Calculated properties

Within DFT-PBEsol, Ti3VRu2Si4 (No. 38) (remark: doubtful: the cell and its end members may not have kept one structure) is found to have an energy of mixing from Ti2RuSi2 and V2RuSi2 in the P4/mbm structure of 4.265 meV/atom.